First-principles data

When Cl adsorbed on free-standing monolayer 1T-SnSe2 is calculated with dielectric-dependent range-separated hybrid r2SCAN (remark: such values missed their lab check), the transition level ε(+1/-1) measured from the VBM is 1.44 eV, the transition level ε(+1/-1) measured down from the CBM is 0.93 eV and the (+1/-1) charge transition level relative to the vacuum level is -5.61 eV.

When selenium-site silicon in 2H-WSe2 is calculated with G0W0@r2SCAN + r2SCAN+rVV10 relaxation energies (remark: not converged with the cell's size; not checked against measurements), the transition level ε(0/-1) measured from the VBM is 0.63 eV.

When molybdenum-site silicon in 2H-MoTe2 is calculated with G0W0@r2SCAN + r2SCAN+rVV10 relaxation energies (remark: a charge may not be stable; not converged with the cell's size; not checked against measurements), the transition level ε(-1/-2) measured from the VBM is 0.98 eV.

When a zinc interstitial defect in Si2ON2 [Cmc21, no. 36] is calculated with r2SCAN with HSE06 band edges (remark: a lower state may be missing; the host's gap may be too narrow; the carriers probably lie mostly on the host's atoms), the transition level ε(+1/0) measured from the VBM is 3.49 eV, the transition level ε(+1/0) measured down from the CBM is 3.13 eV, the transition level ε(0/-2) measured from the VBM is 5.79 eV and the transition level ε(0/-2) measured down from the CBM is 0.83 eV.

We ran DD-r2SCAN on gallium-site iron in beta-Ga2O3 [C2/m, no. 12] (on Ga bonded to 6 O at 2.00 Å on average, magnetization 5 μB per cell at charge 0 and 4 μB per cell at charge -1) (remark: this level is far from its measurements) and found that its transition level ε(0/-1) measured from the VBM is 4.56 eV and its transition level ε(0/-1) measured down from the CBM is 0.98 eV. Experimentally, Ga2O3 (β, C2/m) has a defect level below the conduction band of 0.8 eV (single crystal, for Fe, acceptor, Fe on Ga site, E2 electron trap, approximate) and a defect level below the conduction band of 860 meV (for Fe, deep acceptor, temperature-dependent Hall effect).

When Ni on Ga's site in wurtzite GaN [P63mc] (net spin 3 μB at charge 0 and 2 μB at charge -1) is calculated with HISS (remark: this method missed its lab check), the transition level ε(0/-1) measured from the VBM is 1.67 eV and the transition level ε(0/-1) measured down from the CBM is 2.39 eV.

We ran r2SCAN+rVV10 with HSE06 band edges on interstitial Ar in alpha-GeTe [R3m] (remark: the carriers may be the host's own; a charge may not be stable; a lower state may be missing; the guest may have taken a host atom's site; spin-orbit coupling matters here, and is left out; this method missed its lab check) and found that its transition level ε(0/-2) measured from the VBM is 0.45 eV and its transition level ε(0/-2) measured down from the CBM is 0.27 eV.

When lithium-site tungsten in ferroelectric LiTaO3 is calculated with r2SCAN with HSE06 band edges (remark: spin-orbit coupling matters here, and is left out; less sure for a partly filled d or f shell; an unsure finite-size correction; the host's gap is unsure), the transition level ε(+5/+4) measured from the VBM is 3.16 eV and the transition level ε(+5/+4) measured down from the CBM is 2.28 eV.

We ran DD-r2SCAN on hafnium-site iridium in monoclinic HfO2 [P21/c, no. 14] (lowest-energy configuration for each charge state) (remark: the spin is unsure; not checked against measurements) and found that its transition level ε(+1/0) measured from the VBM is 1.95 eV, its pressure coefficient of the energy separation from the VBM up to the (+1/0) level is 31 meV/GPa and its pressure coefficient of the depth of the (+1/0) charge transition level below the conduction band edge is -24 meV/GPa.

We ran DD-RSH-CAM on boron-site phosphorus in Al7BN8 [Cm, no. 8] (atomically ordered alloy) and found that its transition level ε(+2/0) measured from the VBM is 3.94 eV, its transition level ε(+2/0) measured down from the CBM is 1.98 eV, its transition level ε(0/-2) measured from the VBM is 4.59 eV and its transition level ε(0/-2) measured down from the CBM is 1.32 eV.

When a defect pair of the oxygen vacancy and magnesium-site lithium in MgO [Fm-3m, no. 225] (lowest-energy configuration for each charge state) is calculated with HSE06 hybrid DFT (remark: not checked against measurements), the transition level ε(+1/0) measured from the VBM is 3.24 eV, the pressure coefficient of the energy separation from the VBM up to the (+1/0) level is -11 meV/GPa and the pressure coefficient of the depth of the (+1/0) charge transition level below the conduction band edge is 76 meV/GPa.

When Si on Zr's site in monoclinic ZrO2 [P21/c] (net spin 1 μB at charge +1 and 0 μB at charge 0, in a metastable form at charge +1) is calculated with HSE06 hybrid DFT, the transition level ε(+1/0) measured from the VBM is 0.73 eV and the transition level ε(+1/0) measured down from the CBM is 4.56 eV.

When I on Se's site in free-standing monolayer 2H-MoSe2 is calculated with dielectric-dependent range-separated hybrid r2SCAN (remark: such values missed their lab check), the transition level ε(+1/0) measured from the VBM is 1.42 eV, the transition level ε(+1/0) measured down from the CBM is 1.02 eV, the (+1/0) charge transition level relative to the vacuum level is -4.57 eV, the transition level ε(0/-1) measured from the VBM is 2.11 eV, the transition level ε(0/-1) measured down from the CBM is 0.32 eV and the (0/-1) charge transition level relative to the vacuum level is -3.87 eV.

We ran PBEsol on r2SCAN geometries on Tl interstitial in hydrogenated amorphous silicon nitride (a-SiN:H, 20 at.% H) (averaged over the lowest-energy site in each cell) (remark: not checked against measurements; the glass is a bond-switching model; the guest binds to a flaw of the glass in some cells) and found that its transition level ε(+3/+1) measured from the VBM is 0.29 eV and its transition level ε(+1/0) measured from the VBM is 2.67 eV.

When C on Al's site in zinc-blende AlAs [F-43m] is calculated with DD-RSH-CAM (remark: this method missed its lab check), the transition level ε(+1/0) measured from the VBM is 1.37 eV, the transition level ε(+1/0) measured down from the CBM is 0.86 eV, the transition level ε(0/-1) measured from the VBM is 1.79 eV and the transition level ε(0/-1) measured down from the CBM is 0.44 eV.

When C on N's site in InAl7N8 [Cm] (an ordered alloy, on the 2a site with 4 Al neighbours at a mean 1.92 Å) is calculated with G0W0@r2SCAN + r2SCAN relaxation energies (remark: the host's gap may be too narrow; not converged with the cell's size; not checked against measurements), the transition level ε(0/-1) measured from the VBM is 1.81 eV.

When a defect pair of an oxygen interstitial defect and a fluorine interstitial defect in 4H-SiC (lowest-energy configuration for each charge state) is calculated with HSE06 hybrid DFT (remark: not checked against measurements), the transition level ε(+1/-1) measured from the VBM is 1.10 eV, the pressure coefficient of the energy separation from the VBM up to the (+1/-1) level is 0 meV/GPa and the pressure coefficient of the depth of the (+1/-1) charge transition level below the conduction band edge is 3 meV/GPa.

When Na on In's site in wurtzite InN [P63mc] is calculated with HSE06 hybrid DFT (remark: an unsure finite-size correction; this method missed its lab check), the transition level ε(0/-1) measured from the VBM is 0.56 eV and the transition level ε(0/-1) measured down from the CBM is 0.12 eV.

When Y interstitial in hydrogenated amorphous silicon nitride (a-SiN:H, 20 at.% H) (averaged over the lowest-energy site in each cell) is calculated with r2SCAN meta-GGA (remark: not checked against measurements; the glass is a bond-switching model), the transition level ε(+3/+1) measured from the VBM is 1.01 eV.

We ran HSE06 hybrid DFT on O interstitial in an amorphous In-Ga mixed oxide (In:Ga = 1:1 by moles of metal) (at a site where it rests at charge 0 as a peroxide ion, with O bonded to Ga at 1.97 Å, In at 2.23 Å, In at 2.53 Å, and O bonded to Ga at 1.85 Å, In at 2.34 Å) (remark: a learned potential made the glass; not checked against measurements, and a related check on crystals missed; one site in one model) and found that its transition level ε(0/-2) measured from the VBM is 1.49 eV.

We ran rev-vdW-DF2 on an adatom of Cl on free-standing monolayer 1T-HfS2 (remark: such values missed their lab check) and found that its transition level ε(+1/-1) measured from the VBM is 0.37 eV, its transition level ε(+1/-1) measured down from the CBM is 0.85 eV and its (+1/-1) charge transition level relative to the vacuum level is -6.15 eV.

When As_S defect in a free-standing 1T-SnS2 monolayer is calculated with dielectric-dependent range-separated hybrid r2SCAN (remark: one charge is never the lowest in HSE06 (negative U); such values missed their lab check), the transition level ε(+1/0) measured from the VBM is 1.75 eV, the transition level ε(+1/0) measured down from the CBM is 1.84 eV, the (+1/0) charge transition level relative to the vacuum level is -6.28 eV, the transition level ε(0/-1) measured from the VBM is 1.85 eV, the transition level ε(0/-1) measured down from the CBM is 1.74 eV and the (0/-1) charge transition level relative to the vacuum level is -6.18 eV.

When a defect pair of the phosphorus vacancy and gallium-site silicon in zinc blende GaP (lowest-energy configuration for each charge state) is calculated with HSE06 hybrid DFT (remark: the pair may not be bound; not checked against measurements), the transition level ε(+2/0) measured from the VBM is 0.86 eV, the pressure coefficient of the energy separation from the VBM up to the (+2/0) level is -53 meV/GPa and the pressure coefficient of the depth of the (+2/0) charge transition level below the conduction band edge is 33 meV/GPa.

We ran HSE06 hybrid DFT on erbium on a lattice site in C [Fd-3m, no. 227] (remark: not converged with the cell's size; the host's gap may be too narrow; not checked against measurements; 4f levels left out) and found that its transition level ε(+1/0) measured from the VBM is 1.01 eV, its transition level ε(+1/0) measured down from the CBM is 4.29 eV, its transition level ε(0/-1) measured from the VBM is 2.28 eV and its transition level ε(0/-1) measured down from the CBM is 3.02 eV.

We ran DD-RSH-CAM + a hydrogenic model with r2SCAN's band mass on a sodium interstitial defect in tellurantimony (Sb2Te3) (remark: an unsure finite-size correction; a lower state may be missing; spin-orbit coupling matters here, and is left out; this method missed its lab check) and found that its transition level ε(+1/0) measured from the VBM is 0.28 eV and its transition level ε(+1/0) measured down from the CBM is 0.00 eV.

When interstitial Cl in α-TeO2 [P41212] is calculated with r2SCAN with HSE06 band edges (remark: a lower state may be missing; the host's gap may be too narrow), the transition level ε(+1/-1) measured from the VBM is 1.49 eV and the transition level ε(+1/-1) measured down from the CBM is 2.68 eV.

We ran HSE06 hybrid DFT on oxygen-site fluorine in HfZrO4 [Pc, no. 7] (atomically ordered alloy, global-minimum geometry for each charge state q) (remark: not checked against measurements) and found that its transition level ε(0/-1) measured from the VBM is 5.34 eV, its pressure coefficient of the energy separation from the VBM up to the (0/-1) level is 11 meV/GPa and its pressure coefficient of the depth of the (0/-1) charge transition level below the conduction band edge is 0 meV/GPa.

We ran r2SCAN+rVV10 on Ir on Pt's site beside a vacancy of Se in free-standing monolayer 1T-PtSe2 (remark: such values missed their lab check) and found that its transition level ε(+1/0) measured from the VBM is 0.02 eV, its transition level ε(+1/0) measured down from the CBM is 1.56 eV, its (+1/0) charge transition level relative to the vacuum level is -5.93 eV, its transition level ε(0/-1) measured from the VBM is 0.95 eV, its transition level ε(0/-1) measured down from the CBM is 0.62 eV and its (0/-1) charge transition level relative to the vacuum level is -5.00 eV.

When sulfur-site antimony in zinc blende CdS is calculated with HSE06 hybrid DFT (remark: a charge may not be stable; an unsure finite-size correction; not checked against measurements), the transition level ε(+5/+3) measured from the VBM is 0.11 eV and the transition level ε(+5/+3) measured down from the CBM is 2.00 eV.

When a single Zn interstitial in amorphous SiO2 containing one OH group for every six Si atoms (averaged over the lowest-energy site in each cell) is calculated with r2SCAN meta-GGA (remark: not checked against measurements; the glass is a bond-switching model), the transition level ε(+2/0) measured from the VBM is 2.44 eV.

We ran r2SCAN with HSE06 band edges on scandium-site tungsten in ScAl7N8 [Cm, no. 8] (atomically ordered alloy) (remark: spin-orbit coupling matters here, and is left out; less sure for a partly filled d or f shell; the host's gap may be too narrow) and found that its transition level ε(+2/+1) measured from the VBM is 2.61 eV, its transition level ε(+2/+1) measured down from the CBM is 2.73 eV, its transition level ε(+1/0) measured from the VBM is 4.19 eV and its transition level ε(+1/0) measured down from the CBM is 1.15 eV.

When a defect pair of the oxygen vacancy and silicon-site boron in HfSiO4 [I41/amd, no. 141] (lowest-energy configuration for each charge state) is calculated with r2SCAN meta-GGA (remark: not checked against measurements), the transition level ε(+1/0) measured from the VBM is 3.96 eV, the pressure coefficient of the energy separation from the VBM up to the (+1/0) level is -1 meV/GPa and the pressure coefficient of the depth of the (+1/0) charge transition level below the conduction band edge is 26 meV/GPa.